Simulation summary

Gd3NbO7 (Cmcm), (110) surface, ending in half a plane of O over 3 O, from the bulk band edges / HSE / ionization energy: 7.53 eV
cubic AlN8Ti7 (No. 225), (311) surface plane, top layer a half layer of N, then AlTi3 / r²SCAN / work function φ: 3.86 eV
orthorhombic MgNiSc (No. 63), (010) surface plane, top layer Mg, then Sc / r²SCAN / specific surface energy: 0.84 J/m2
marcasite-type OsTe2, substitutional Br on the Te site / r2SCAN with HSE06 band edges / zero-phonon transition energy for hole capture by the q = 0 defect: 0.66 eV / structural relaxation energy after a defect of charge 0 captures a hole: 0.16 eV / mean phonon energy Eph for capture of a hole by the 0 charge state: 19 meV / Huang–Rhys factor S (lower bound, hole capture, q = 0): 8.5 / classical barrier for nonradiative hole capture in charge state 0: 0.38 eV / emission peak energy for radiative hole capture in charge state 0: 0.50 eV
tetragonal AlGeLa (No. 109), (101) surface plane, top layer La, then Al and, on the other side, top layer La, then Ge / r²SCAN / mean specific surface energy: 1.11 J/m2 / average tensile surface stress (τ11 + τ22)/2: 0.8 N/m
K4ThMo4O16 (I41/a) / r²SCAN / calculated direct gap Eg^dir: 4.49 eV / calculated band gap with SOC: 4.47 eV
stannite-type CuGaSe4Zn2, (101) surface plane, top layer a half layer of Cu, then Se, from the bulk band edges / r²SCAN / electron affinity (EA): 4.25 eV
monoclinic AgMg11Sr (No. 12), (010) surface plane, top layer SrMgAg, then 2 Mg and, on the other side, top layer 2 Mg, then 2 Mg and 2 Mg / r²SCAN / mean specific surface energy: 0.81 J/m2 / average tensile surface stress (τ11 + τ22)/2: 0.4 N/m
monoclinic AsPSiZn (No. 9), Si-on-Zn antisite defect / r2SCAN with HSE06 band edges / number of unpaired spins in charge state +2: 0.00 / number of unpaired spins in charge state +1: 1 / number of unpaired spins in charge state 0: 0.00
In1.5Sc4.5WO12 (No. 148), randomly mixed alloy / r²SCAN / formation energy per atom: -3.14 eV/atom
monoclinic Ba3I2S4 (No. 15), (001) surface plane, top layer a half layer of S, then I, S, 3 Ba, S, I and 2 S / r2SCAN+rVV10 / occupied surface-state energy relative to the VBM: 0.47 eV / mean in-plane tensile surface stress: 0.5 N/m
delafossite CuO2Y (No. 166), substitutional Mg on the Cu site / r2SCAN with HSE06 band edges / number of unpaired spins in charge state +1: 0.00 / number of unpaired spins in charge state 0: 1 / number of unpaired spins in charge state -1: 0.00 / number of unpaired spins in charge state -2: 1 / number of unpaired spins in charge state -3: 0.00
orthorhombic BiCuLa2S5 (No. 62), (101) surface plane, top layer a half layer of S, then S / r²SCAN / change in distance of the outermost S atoms from the slab midplane on relaxation: -0.07 Å
hexagonal Ge3PrV (No. 194), (0001) surface plane, top layer a half layer of V, then PrGe3 / r²SCAN / mean in-plane tensile surface stress: 0.2 N/m
CrS2 (P63/mmc) / r2SCAN+rVV10 / exfoliation energy per unit area: 22.1 meV/Å^2 / energy per atom required to isolate a layer from the bulk: 62 meV atom⁻¹ / IE (monolayer): 6.36 eV / electron affinity EEA of the free-standing monolayer: 5.56 eV
gamma-Ca2GeO4, native O interstitial / HSE / zero-phonon transition energy for hole capture by the q = -1 defect: 3.19 eV / structural relaxation energy after a defect of charge -1 captures a hole: 3.57 eV